formula	symmetry	system	theory	remark	result
Ni2FeF6	P21/c	-	r2SCAN+U	without scattering by spins	lattice thermal conductivity along a at 300 K by the Boltzmann equation in r2SCAN+U 11.56 W/(m K); lattice thermal conductivity along b at 300 K by the Boltzmann equation in r2SCAN+U 8.98 W/(m K); lattice thermal conductivity along c at 300 K by the Boltzmann equation in r2SCAN+U 10.69 W/(m K); lattice thermal conductivity in its best direction at 300 K by the Boltzmann equation in r2SCAN+U 13.25 W/(m K); mean lattice thermal conductivity with one isotope of each element at 300 K by the Boltzmann equation in r2SCAN+U 10.53 W/(m K)
Pb2ZnMoO6	R3	-	r2SCAN+U	-	calculated least direct gap 2.51 eV
La3Pd4	R-3, #148	-	DFT-r2SCAN	-	formation energy -0.86 eV per atom
ScWB4	P2/m, #10	(21-2) face	DFT-r2SCAN	-	work function 4.47 eV
Li4Au2InSn	I-42d	-	DFT-r2SCAN	-	least plasma energy over polarisations 6.02 eV; ratio of the second-greatest to the greatest of the three principal plasma energies 1; share of sunlight that a flat surface absorbs 24 %; transmittance of daylight through a film 10 nm thick 69 %; plasmonic quality −ε1/ε2 at 633 nm 3.43; reflectance at 633 nm 86 %
ordered Cs0.5Na0.5GaSb3.5As0.5	Pmn2_1, #31	-	r2SCAN+rVV10	-	formation energy -0.28 eV per atom
Ti6Sn7O26	P-42_1m, #113	-	DFT-r2SCAN	-	volume 11.3 Å³ per atom
Os3O8Br2	I4/mmm	-	r2SCAN+rVV10	-	net magnetic moment 0.00 μB per atom
MgNi	P4/mmm	-	DFT-r2SCAN	-	bulk modulus 99 GPa
Zr2CCl2	P-3m1, #164	-	r2SCAN+D4	-	bulk modulus 51 GPa
Cs6Cd6Te11	Pmc21	-	DFT-HSE06	-	calculated least direct gap 1.38 eV; calculated band gap with spin-orbit coupling 1.29 eV
Cs4Al2O4(O2)	P-1	-	DFT-r2SCAN	-	density 4.36 g/cm³; energy above competing phases 50 meV/atom; cohesive energy 4.43 eV/atom